DFT results

crystal & space group & case & functional & atomic volume [Å³/atom] \\
\hline
Al₈NP₇ & P4̄m2 & at a pressure of 3 GPa & PET-MAD-S 1.6 (machine-learned potential) & 18.4 \\
Cs₂SrMnI₂Br₄ & I4/mmm & - & MACE-MPA-0 (machine-learned potential) & 40.7 \\